Calculated properties

perfect crystal of fcc Au, tension normal to (111) at 0 K, lateral lattice fixed, no shear, smallest cell so no slip is possible, tensile stress positive | RPBE | normal stress σ at a strain of 0%: 0.1 GPa | normal stress σ at a strain of 3%: 3.4 GPa | normal stress σ at a strain of 6%: 6.3 GPa | normal stress σ at a strain of 9%: 8.3 GPa | normal stress σ at a strain of 12%: 9.5 GPa | normal stress σ at a strain of 15%: 9.9 GPa
(20-21)/[1-210] symmetric tilt GB in hcp Ru, loading along the GB normal at 0 K, no Poisson relaxation, 44-site bicrystal cell, narrowest dimension 2.7 Å, GB separation 13 Å, cutoff 450 eV, strain from clean bicrystal length L<sub>0</sub>, σ > 0 in tension | PBEsol | normal stress σ at a strain of 13.5%: 39.0 GPa | normal stress σ at a strain of 15%: 38.7 GPa
Σ9 (114)[1-10] STGB in fcc Cu, loading along the GB normal at 0 K, no Poisson relaxation, 54-site bicrystal cell, narrowest dimension 2.5 Å, GB separation 12 Å, cutoff 450 eV, strain from clean bicrystal length L<sub>0</sub>, σ > 0 in tension | RPBE (remark: a lower structure of the boundary may exist; the cell's two boundaries interact; a rearranged structure's, as it has already given way in part) | normal stress σ at a strain of 9%: 9.2 GPa | normal stress σ at a strain of 12%: 11.5 GPa | normal stress σ at a strain of 15%: 13.2 GPa | normal stress σ at a strain of 16.5%: 13.8 GPa